{"compound": "tetragonal (P42/nmc) HfO2 with Y on 18.8% of the cation sites and compensating vacancies on 4.69% of the O sites", "system": "stress-free, one quasi-random Hf26Y6O61 cell", "method": "r2SCAN+rVV10", "remark": "the tetragonal cell is distorted, and is tetragonal only on average; nearer to cubic than to tetragonal", "average volume per cation [Å3]": 33.55}